First-principles data

crystal & symmetry & functional & E_coh with spin-orbit coupling [eV per atom] \\
\hline
Rb2TaCl6 & I4/mmm & r2SCAN+rVV10 & 3.91 \\